Simulation summary

double perovskite NaLa2RuO6, at 300 kelvin / r2SCAN / κ_L along a 3.0 W/m-K / lattice contribution to the b-axis thermal conductivity 2.8 W/m-K / phonon thermal conductivity parallel to c 2.9 W/m-K